Calculated properties

gas-phase dissociation AlMe2Cl⁻ → AlMeCl + CH3⁻ by ωB97M-V//ωB97X-D3(BJ) (remark: not checked against measurements) -> dissociation energy at 0 K 3.78 eV
gas-phase dissociation C5F12⁻ (much stretched) → CF3CFCF2CF2CF3 + F⁻, parent molecule: perfluoropentane by ωB97M-V//ωB97X-D3(BJ) (remark: not checked against measurements) -> dissociation energy at 0 K 1.74 eV
dissociation of PCl5⁻ into PCl4 and Cl⁻ in the gas phase by ωB97M-V//ωB97X-D3(BJ) (remark: not checked against measurements) -> dissociation energy at 0 K 1.60 eV
formation of the NiPr2⁻ fragment ion from gas-phase SnCl3(NiPr2)⁻ by neutral loss of SnCl3 by ωB97M-V//ωB97X-D3(BJ) (remark: not checked against measurements) -> dissociation energy at 0 K 3.71 eV
dissociation of ZrCl2Br2⁻ into ZrCl2Br and Br⁻ in the gas phase by ωB97M-V//ωB97X-D3(BJ) (remark: not checked against measurements) -> dissociation energy at 0 K 2.67 eV
gas-phase dissociation IrCp(OH2)⁺ → Ir(OH2)⁺ + Cp by ωB97M-V//ωB97X-D3(BJ) (remark: not checked against measurements; includes a large, rough spin-orbit shift) -> dissociation energy at 0 K 4.83 eV
the gas-phase dissociation TaBr2⁺ → TaBr⁺ + Br by ωB97M-V//ωB97X-D3(BJ) (remark: not checked against measurements) -> dissociation energy at 0 K 4.13 eV
gas-phase dissociation Ir(Me-amd)⁻ (rearranged) → Ir + Me-amd⁻, Me-amd: N,N'-dimethylacetamidinato by ωB97M-V//ωB97X-D3(BJ) (remark: not checked against measurements; includes a large, rough spin-orbit shift) -> dissociation energy at 0 K 2.07 eV